Simulation summary

CCSD(T)//PBE0-D3(BJ) gives the gas-phase reaction YCl3(NMe3) → YCl3 + NMe3 (remark: not checked against measurements) a bond dissociation enthalpy at 298 K of 173.7 kJ/mol.
ωB97M(2)//PBE0-D3(BJ) gives the gas-phase reaction MgCpEt → MgCp + Et (remark: not checked against measurements) a bond dissociation enthalpy at 298 K of 235.7 kJ/mol.
PBE0-D3(BJ) gives the gas-phase reaction BMe2(nBu) → BMe2 + nBu (remark: not checked against measurements) a bond dissociation enthalpy at 298 K of 404.5 kJ/mol and a reaction entropy at 298 K and 1 bar of 190 J/(mol K).
ωB97M-V//PBE0-D3(BJ) predicts that the gas-phase reaction COF2 → COF + F has a bond dissociation enthalpy at 298 K of 511.7 kJ/mol, a Gibbs energy of reaction at 298 K and 1 bar of 467 kJ/mol, a Gibbs energy of reaction at 500 K and 1 bar of 437 kJ/mol and a Gibbs energy of reaction at 700 K and 1 bar of 406 kJ/mol.
CCSD(T)//PBE0-D3(BJ) gives the gas-phase reaction GeMe3(NH2) → GeMe3 + NH2 (remark: not checked against measurements) a bond dissociation enthalpy at 298 K of 373.7 kJ/mol.
r2SCAN-D4//PBE0-D3(BJ) gives the gas-phase reaction AlEt3(NHMe2) → AlEt3 + HNMe2 (remark: this method missed its lab check) a bond dissociation enthalpy at 298 K of 117.6 kJ/mol.
ωB97M-V//PBE0-D3(BJ) predicts that the gas-phase reaction Zr(OMe)4(NH3) → Zr(OMe)4 + NH3 (remark: not checked against measurements) has a bond dissociation enthalpy at 298 K of 53.1 kJ/mol, a Gibbs energy of reaction at 298 K and 1 bar of 18 kJ/mol, a Gibbs energy of reaction at 500 K and 1 bar of -7 kJ/mol and a Gibbs energy of reaction at 700 K and 1 bar of -30 kJ/mol.
r2SCAN-D4//PBE0-D3(BJ) predicts that the gas-phase reaction SiF3(OSiH3) → SiF2(OSiH3) + F has a bond dissociation enthalpy at 298 K of 666.8 kJ/mol.